DFT results

According to HSE, Ba3As2P (P-62m, #189) has a volume of 35 Å^3/atom.
According to r²SCAN, Ac3Rh2 (R-3, #148) has a B_0 of 51 GPa.
According to r²SCAN, a (010)-oriented η2-CuAl surface (remark: on (010), nearest to Al and Cu) has an activation barrier E_a for dissociative adsorption of H2(g) calculated with the r2SCAN functional of 0.7 eV and a H2 dissociation TS energy (r2SCAN) of 0.70 eV.
At the r2SCAN+U level, SrV2O5 (Pmmn, #59) shows a calculated minimum direct energy gap of 1.73 eV.
According to r²SCAN, CePd5As (R-3, #148) has a max. atomic moment of 0.88 μB, a volume magnetization μ_0M of 0.00 T and an absolute DOS spin polarization at E_F of 0.00 %.
According to r²SCAN, a (100)-oriented HfCuAl surface (Amm2, #38) has a ΔE_F* (r2SCAN) of -2.314 eV.
According to r2SCAN+rVV10, a (01-15)-oriented Ba3Y4O9 surface (R32, #155) has an E_surf of 1.2 J m-2.
According to r²SCAN, a (001)-oriented SnGe3O8 surface (Immm, #71) has an E_surf of 1.1 J m-2.
At the r²SCAN level, a (010)-oriented PdSO3 surface (P2_1/m, #11) shows an adsorption energy of the undissociated H2 molecule with the r²SCAN meta-GGA of -0.85 eV.
According to HSE, Bi15InV16O64 (I-4m2, #119) has a calculated energy gap of 3.7 eV.
At the r²SCAN level, Cu2InGaTe4 (I-4, #82) shows an ε_elec from r2SCAN of 11.56.
At the r2SCANh level, Ca24Ti3SnO32 (Pm-3m, #221) shows an E_form of -3.2 eV/atom.
At the r2SCAN+rVV10 level, Cu2CdSiTe2S2 (C2, #5) shows a B_0 of 69 GPa.
At the r2SCAN+U level, MgNi3O4 (Pm-3m, #221) shows a modulus of rigidity (G) of 116 GPa and an E of 292 GPa.
According to r²SCAN, BaPd3Sn2 (P6mm, #183) has an E_form of -0.7 eV/atom.
According to derived from HSE06, and from the study of doping limits (r2SCAN, against HSE06's band edges), PrInO3 (P6_3cm, #185) has a Fermi energy range ΔE_F between the two doping limits of 3.35 eV.
At the r²SCAN level, Cu3AuGa (Pnma) shows a modulus of rigidity (G) of 37 GPa and an E of 102 GPa.
At the r²SCAN level, TlNi3Se3 (R-3, #148) shows a volume of 21 Å^3/atom.
According to HSE, Cr2TiO5 (C2/c, #15) has a net spin moment of 0.0 Bohr magnetons per atom.
According to RPBE, a (001)-oriented stannite Cu2CdSnTe4 surface (remark: relaxed again to a volume 9% larger than its try's) has a DFT-RPBE OH adsorption energy of 1.28 eV, a DFT-RPBE OOH adsorption energy of 4.38 eV and an E_ads(OH) − E_ads(OOH) (RPBE) of -3.107 eV.
According to r²SCAN, a (0001)-oriented SrZrTeO6 surface (P312, #149) has an E_surf of 0.8 J m-2.
At the HSE06+D3 level, Li2CaGeSe4 (I-42m, #121) shows a calculated minimum direct energy gap of 2.03 eV, a calculated E_g^SOC of 2.02 eV, a density of 4.27 g/cc and a formation energy ΔE_cp relative to the most competing phases of 0 meV/atom.
At the r2SCANh level, YScSe3 (Cmcm) shows a calculated minimum direct energy gap of 1.51 eV, a density of 5.21 g/cc and a formation energy ΔE_cp relative to the most competing phases of 24 meV/atom.
According to r²SCAN, Ag2PbGeS4 (Ama2, #40) has an ε_elec from r2SCAN of 7.71.